First-principles data

Q: What does DFT-PBEsol give for WRuCoSi3 (Pmm2)?
A: The density of states within about 0.4 eV of the Fermi level is 0.417 states/eV per atom.

Q: What does r2SCAN+D3(BJ) give for hexagonal Y4SnC2Bi (P-6m2)?
A: The density of states within about 0.4 eV of the Fermi level is 0.288 states/eV per atom.

Q: What does rSCAN give for a sheet of NbPtSe2Te2?
A: The density of states within about 0.4 eV of the Fermi level is 0.483 states/eV per atom.

Task: estimate the r2SCAN+SOC result for monoclinic Mg3ScZr2 (C2/m).
Answer: density of states within about 0.4 eV of the Fermi level 0.872 states/eV per atom